DFT results

| crystal | symmetry | system | functional | remark | result |
|---|---|---|---|---|---|
| monoclinic CdMg4S6Zn | No. 10 | pressure: 4 GPa | r²SCAN | - | hole mass (harmonic mean over directions) 0.758 m_e |
| antiperovskite AlNTi3 | - | (111) plane strained biaxially by -1.5% | PET-OMAD-S (machine-learned potential) | - | energy relative to the unstrained cell 4.340 meV/atom; mean in-plane stress, positive in tension -3.494 GPa |
| tetragonal Al4Ni3Ru2W | No. 99 | - | PET-OMat-S (machine-learned potential) | - | volume 13.0 Å³ per atom |
| monoclinic Mn2NiPdPt2Ru2 | No. 12 | - | DFT-LDA | - | net magnetic moment 0.68 μB per atom |
| cubic Na9PTe3 | No. 221 | - | PBEsol+D3(BJ) | - | volume 26.6 Å³ per atom |
| VCu3 | Pm-3m | - | SOGGA | - | lowest optical phonon at the zone centre (negative if imaginary) 174.0 cm⁻¹ |
| orthorhombic Cu3Ni2 | No. 71 | (100) plane strained biaxially by +1% | HSE | - | net magnetic moment 0.35 μB per atom |
| Ti2V4MoWGe4 | Cm | - | HISS+SOC | - | density of states within about 0.4 eV of the Fermi level 0.339 states/eV per atom |
| α-perfluoromethane | - | pressure: 1 GPa | rVV10 | doubtful | hole mass (harmonic mean over directions) 6.712 m_e |
| monoclinic Pb4SSe2Te | No. 12 | - | r²SCAN | - | shortest distance from S to its first shell of neighbours 3.029 Å; longest distance from S to its first shell of neighbours 3.066 Å |
| rhombohedral CdHg2MgSe4 | No. 160 | R3m ordered phase, 40% dissimilar pairs | HSE | - | energy relative to the R3m order with 20% unlike pairs 0.554 meV/atom |
| triclinic C10H18Br2N4S2Sn | No. 2 | - | HSE06+D3(BJ) | doubtful: it includes the strain energy of another functional's geometry | formation energy -0.21 eV per atom |
| rhombohedral NbS6SnV | No. 146 | - | PBEsol+DMFT | - | calculated band gap 0.00 eV |
| orthorhombic Ag2GeMgSe4 | No. 40 | - | GGA-PBEsol | - | onset of strong absorption (10 per μm) 1.243 eV; reflectance at 589 nm 26.09 %; refractive index at 589 nm 2.872; extinction coefficient at 589 nm 0.743; refractive index at 193 nm 1.867; extinction coefficient at 193 nm 2.025 |
| Lu5HfN6 | C2/m | on the lattice of Sc5HfN6 | GGA-PBEsol | - | density of states within about 0.4 eV of the Fermi level 0.103 states/eV per atom |
| cubic C4Ta3V | No. 221 | - | PBEsol+DMFT | - | largest lasting moment of a d shell in the paramagnet 0.296 μB; largest instantaneous moment of a d shell 1.800 μB; mass enhancement of the quasiparticles 1.191 |